compound & system & functional & remark & result \\
\hline
H-passivated Si(100)-(2×1), each dimer atom bonded to one H & reaction Si-H* + HfCp(NMe2)3 → Si-NMe2* + HfH(C5H5)(NMe2)2 (ligand's swap with surface hydrogen), 1.18 nm² simulation cell & RPBE//r2SCAN+rVV10 & not checked against measurements & binding energy before reaction (negative if bound) 0.53 eV; overall reaction energy, from separated reactants to separated products 0.57 eV; product-complex energy relative to the separated reactants (products adsorbed, not yet desorbed) 1.23 eV; energy required to desorb the gaseous product -0.66 eV \\
hydroxylated (101) face of α-cristobalite (SiO$_{2}$) bearing 4.9 Q³ silanols per nm² & etch step (*O)2SiCl2 + HF(g) → (*O)SiCl2F + *OH (HF breaking the Si-O back bond; once the site has reacted with 1 HCl), lateral cell size: 1.63 nm² & RPBE//r2SCAN+rVV10 & not checked against measurements & binding energy of the reactant to the surface (negative if bound) -0.34 eV; product energy minus the sum of the isolated reactant energies 0.28 eV; ΔE$_{rxn}$ (separated reactants → product, best site found) -0.45 eV \\